Simulation summary

diamond (Fd-3m) with 1.56% of the C atoms replaced by Bi (2.8×10²¹ cm⁻³), periodic array of neutral dopants, at the undoped r2SCAN lattice, no spin-orbit coupling by HSE06 on r2SCAN geometries (remark: not checked against measurements; one dopant per cell can't show mixed charge states) => number of free electrons per dopant 1
aqueous cleavage of the Ge-Ge bond of Ge(OH)-Ge at a corner of a ten-atom cage cut from germanium and capped with H, as on a (111) face (a cluster model of germanium) by water, 3 further explicit waters, in pure water, associative path by ωB97M-V/C-PCM//B3LYP-D4 (remark: this method missed its lab check; the change with temperature is unreliable; ωB97M-V's barriers for Ge and SiGe are far above those from measured etch rates) => log10 of the Eyring rate per bond in s⁻¹ (80 °C, in pure water) -10.2, log10 of the Eyring rate per bond in s⁻¹ (160 °C, in pure water) -7.4
aqueous-phase Br2 oxidation of the Si-H bond, with Si(OSiH3)3-H as a cluster model of the native oxide of silicon, 3 further explicit waters, etchant at 1 mol/L, one-step oxidation by LC-ωPBE-D3(BJ)/SMD//B3LYP-D4 (remark: this method missed its lab check) => Gibbs energy barrier at 25 °C (largest rise from the reactants or any minimum reached first) 65.1 kJ/mol, log10 of the Eyring rate per bond in s⁻¹ (25 °C, 1 mol/L of etchant) 1.4
wurtzite-type AlN with calcium substituted on 12.5% and tin on 12.5% of the cation sites, stress-free, one quasi-random Al36Ca6Sn6N48 cell, lowest unconstrained path found for polarization reversal in 48 formula units by r2SCAN+rVV10 => volume per cation site (at the transition state) 23.70 Å³, c/a ratio (at the transition state) 1.596, theoretical band gap (at the transition state) 1.71 eV
NH2/NH-terminated β-Si3N4(0001) (6.0 NH2 nm⁻², 6.0 NH nm⁻²), reaction N-H* + VCl4 → N-VCl3* + HCl (first ligand exchange), 1.50 nm² cell by transition-state theory on HSE06-D3(BJ)//r2SCAN+rVV10 with a ωB97M-V cluster correction (remark: r2SCAN+rVV10 missed its lab check on barriers; a lower path may exist) => log10 of the rate of crossing the barrier in s⁻¹ (from the gas at 1 Torr, per free site, 200 °C) 1.6, log10 of the rate of crossing the barrier in s⁻¹ (from the gas at 1 Torr, per free site, 300 °C) 1.4, log10 of the rate of crossing the barrier in s⁻¹ (from the gas at 1 Torr, per free site, 400 °C) 1.3, log10 of the rate constant of crossing the barrier in s⁻¹ (from the adsorbed state, 100 °C) 0.5, log10 of the rate constant of crossing the barrier in s⁻¹ (from the adsorbed state, 200 °C) 3.1, log10 of the rate constant of crossing the barrier in s⁻¹ (from the adsorbed state, 300 °C) 4.8
SF6 on Cl-terminated Si(111), all top-layer Si dangling bonds capped by Cl, coverage 0.87 per nm², intact by r2SCAN+rVV10 => deformation energy of the surface 0.00 eV, deformation energy of the adsorbate 0.00 eV, interaction energy of the deformed adsorbate and surface -0.19 eV, nonlocal dispersion term of the adsorption energy -0.14 eV
wurtzite AlN (P63mc), Y on Al's site next to interstitial H, charge -1, Cs symmetry, local vibrational mode: the 3rd highest of 3 by DFT (r2SCAN) => share of the mode's kinetic energy (on the defect's H) 0.94, angle of the motion from the c axis (for the defect's H) 7 degrees
a single Al adatom at a B step (with a triangular microfacet), with Ag in every second site of its edge, of Al(111) by transition-state theory on PBEsol with r2SCAN+rVV10's prefactor (remark: the same calculation in r2SCAN+rVV10 missed its lab check on barriers; the adatom is metastable, as it's lower once it enters or rearranges the surface; the added element's arrangement is assumed) => rate per path of hopping on the terrace (25 °C) 1.2e+10 s⁻¹, rate per path of hopping on the terrace (100 °C) 3.4e+10 s⁻¹